DFT results

compound; symmetry; system; method; result; experiment
Mn3CoNi4; P4/mmm; +3% biaxial strain in the (001) plane; GGA-PBEsol; "lattice constant a 2.497 Å; lattice constant c 13.89 Å; density 8.791 g/cm³; mean distance to the nearest neighbour 2.468 Å; shortest distance from Co to its first shell of neighbours 2.458 Å; longest distance from Co to its first shell of neighbours 2.497 Å"; -
orthorhombic V₂Ni₃Pd₃ intermetallic; Fmmm; -; PBEsol+DMFT; "largest lasting moment of a d shell in the paramagnet 1.427 μB; largest instantaneous moment of a d shell 2.310 μB; mass enhancement of the quasiparticles 2.186"; -
orthorhombic AuAl intermetallic; Cmmm; -; LDA; "density of states within about 0.2 eV of the Fermi level 0.211 states/eV per atom; mean Fermi velocity 12.68 10⁵ m/s"; -
monoclinic Ag₄AuIn₃ intermetallic; P2/m; -; r²SCAN; density of states within about 0.2 eV of the Fermi level 0.267 states/eV per atom; -
monoclinic cesium indium copper arsenide Cs₄InCuAs₂; C2/m; -; HSE; calculated band gap 0.00 eV; -
orthorhombic thallium niobium fluoride TlNbF₈; Amm2; -; DSH; "onset of strong absorption (10 per μm) 7.643 eV; reflectance at 589 nm 4.654 %; refractive index at 589 nm 1.550; extinction coefficient at 589 nm 0.000; refractive index at 193 nm 1.711; extinction coefficient at 193 nm 0.000"; -
Cd5SSeTe3; R3m; +4.5% biaxial strain in the (0001) plane; GGA-PBEsol; "hole mass (harmonic mean over directions) 0.341 m_e; energy relative to the unstrained cell 27.27 meV/atom; mean in-plane stress, positive in tension 3.128 GPa"; -
orthorhombic SrPb₂Te₂Se; Immm; -; HSE; calculated smallest direct gap 1.730 eV; -
tetragonal thallium zinc fluoride Tl₂ZnF₄; I4/mmm; -1% (001) biaxial strain; HSE06+BSE; "reflectance at 589 nm 12.02 %; refractive index at 589 nm 2.062"; -
monoclinic gallium indium oxide GaInO₃; P2/m; -; SCAN0; calculated smallest direct gap 3.286 eV; GaInO3 (β-Ga2O3 type, C2/m): band gap = 3.3 eV (approximate)
orthorhombic tantalum carbide Ta₃C; Cmcm; -; GGA-PBEsol; volume 14.2 Å³/atom; -
α-Mg₂V₂O₇; P2₁/c; -2% uniaxial deformation along [010]; GGA-PBEsol; lowest optical phonon at the zone centre (negative if imaginary) 109.1 cm⁻¹; -